DFT results

Task: estimate the PBEsol result for the hop of a host Al atom into an adjacent Al vacancy in CuAl [#12] (Al(2d) → Al(4i), d = 2.88 Å, Δr = (-0.12, 0, -0.5) in fractional coordinates, final site with shortest bond to Cu of 2.50 Å, monoclinic angle β = 125°) (remark: not checked against measurements).
Answer: activation barrier for the jump 0.08 eV and backward hop barrier 0.77 eV

Q: What does r2SCAN give for the hop of a host Al atom into an adjacent Al vacancy in Al₃Y [#194] (jump distance 2.78 Å, fractional displacement (0.14, -0.14, 0.5)) (remark: not checked against measurements)?
A: The activation barrier for the jump is 0.90 eV.